DFT results

formula; symmetry; functional; K_0 [GPa]
rhombohedral LiB6S3; R-3, No. 148; PBE; 85
trigonal Gd4NH4; P-3m1, No. 164; r2SCAN; 76
hexagonal TiBH; P63/mmc, No. 194; PBE; 197
Cs2TlBiF6; Fm-3m; r2SCAN; 33